Calculated properties

Pb2ZrGeN4 [Cm] | LDA | volume: 15.6 Å³ per atom
GeBi2Te4, sheet, +2% uniaxial strain along the shortest lattice vector, other dimensions fixed | HSE06 | calculated band gap: 1.25 eV